Computed values

Within DFT (r2SCAN), the Σ77 (8-23)[11-2] symmetric tilt grain boundary in fcc Ir is found to have a shortest iridium-iridium distance of 2.45 angstrom.